First-principles data

At the DFT-HSE06 level, a neutral W vacancy in WPt5 in R32 (24-atom cell) shows a density of states within about 0.4 eV of the Fermi level of 0.671 states/eV per atom.

According to PBEsol+DMFT, monoclinic Fe-Co-Ni compound Fe5Co2Ni5 in #12 has a largest lasting moment of a d shell in the paramagnet of 2.051 μB and a largest instantaneous moment of a d shell of 2.487 μB.